Computed values

When Sc4Ba3O9 (R-3, rhombohedral) is calculated with a fit to the RPA's screening (on r²SCAN's bands), the inverse range of the screening is 1.41 Å⁻¹.

We ran r²SCANh on Lu2W3O12 (lutetium tungstate) (Ia-3d, cubic) (remark: without LO-TO splitting) and found that its highest zone-center phonon is 1015 cm⁻¹.

We ran r²SCAN+rVV10 on a (0001)-oriented In2Te surface (P-3m1, trigonal) and found that its surface energy is 0.46 J/m².

When Cd3PI2 (P-3m1, trigonal) is calculated with r²SCAN+rVV10, the density is 5.15 g/cm³, the energy above competing phases is 80 meV/atom and the cohesive energy is 2.08 eV/atom.

We ran r2SCAN on MgIn2O4 (magnesium indate) (P4_122, tetragonal) and found that its formation energy is -2.15 eV per atom.

When GaAuTe2 (I-42d, tetragonal) is calculated with HSE06, the calculated least direct gap is 0.23 eV, the density is 7.20 g/cm³ and the energy above competing phases is 13 meV/atom.

We ran r2SCAN on ordered Sc1.5Al0.5B2N (R-3m, rhombohedral) (spin-orbit: if heavy) and found that its phonon-limited resistivity at 300 K along the best direction in r2SCAN, with any correction for spin-orbit coupling is 19.99 μΩ cm, its ratio of the highest to the lowest resistivity by direction in r2SCAN, with any correction for spin-orbit coupling is 2.47, its phonon-limited resistivity at 77 K by Ziman's formula in r2SCAN, with any correction for spin-orbit coupling is 0.86 μΩ cm, its rise of the phonon-limited resistivity with temperature at 300 K is 0.521 % per K, its Drude lifetime of the electrons at 300 K in r2SCAN, with any correction for spin-orbit coupling is 16.6 fs and its plasma energy in r2SCAN, with any correction for spin-orbit coupling is 3.44 eV.

We ran r2SCAN on Au2MgO4 (I4_1, tetragonal) and found that its shear modulus is 59 GPa and its Young's modulus is 151 GPa.

When Ba2BiCdO6 (Fm-3m) is calculated with r²SCAN, from the Fermi surface, the mean plasma frequency is 2.71 eV.

When TlGeTaO5 (Pna2_1, orthorhombic) (temperature: 300) is calculated with Boltzmann equation in r²SCAN, the mean width of the phonons, as a share of their frequency, in r2SCAN at 300 K is 3.8 % and the share of the lattice thermal conductivity that is tunnelling between modes at 300 K by the Boltzmann equation in r2SCAN is 62.20 %.

We ran HSE06 on In3Mg3Pb3Na2KSe12 (I222, orthorhombic) and found that its calculated band gap is 1.94 eV.

When a (010)-oriented TcNb5Hf2 surface (Pmm2, orthorhombic) is calculated with r2SCAN, the surface energy is 2.21 J/m².